DFT results

LiCu3 (space group I4/mmm), (100) surface, 5.5 Å film
functional: DFT (PBE)
specific surface energy: 1.11 J/m²

tetragonal CHfNTi (space group No. 123), under -1% of biaxial strain in the (001) plane (on the ordered crystal's own axes)
functional: DFT (PBE)
DOS near E_F (about ±0.4 eV): 0.267 states/eV per atom

InGaSb2 (space group P3m1), (11-20) surface, 8.9 Å film
functional: DFT (PBE)
computed band-gap energy: 1.00 eV
experiment: bulk Ga0.5In0.5Sb (alloy, F-43m): band gap = 0.34 eV

orthorhombic PbS2Sn (space group No. 38), ultrathin sheet, 3 layers
functional: HSE06@PBE
remark: doubtful
computed direct band gap: 0.918 eV

hexagonal B2Ru3Y (space group No. 191), P dopant on a B site (PB), 8.33% P
functional: DFT (r2SCAN)
lattice parameter along the a axis: 5.508 Å
lattice constant c: 3.040 Å
mean distance between the dopant and its 6 nearest neighbours: 2.280 Å
relative variation of the volume per atom: 1.643 %

Ge2Sb2Te5 (space group Cm), In substituting for Ge (site 2 of 2), 1 in 8
functional: DFT (PBEsol)
energy of substitution: -0.34 eV

Ruddlesden–Popper F4K2Ni
functional: DFT (r2SCAN)
largest local spin magnetic moment μ_spin: 1.723 μ_B
experiment: ordered moment = 2 μB (F4K2Ni type, for Ni)

Ge3Si3N8 (space group Pm), neutral Ge vacancy (site 3 of 3), 28-atom cell
functional: DFT (r2SCAN)
total spin magnetic moment of the cell: 4 μ_B
largest local spin magnetic moment μ_spin: 0.647 μ_B

Ga5P2As3 (space group Imm2), (100) surface, 5.9 Å film
functional: DFT (r2SCAN)
specific surface energy: 0.84 J/m²

HfTiSe4 (space group P21/m), (010) surface, 7.7 Å film
functional: DFT (PBE)
ionization potential: 5.95 eV

monoclinic ordered W0.75Mo0.25STe0.5Se0.5 (space group No. 6)
functional: r²SCAN+D3(BJ)
enthalpy of formation: -0.67 eV/atom

β-Ge3N4(0001) surface (space group No. 176), 6.2 Å film
functional: HSE06@PBE
ionization potential: 7.04 eV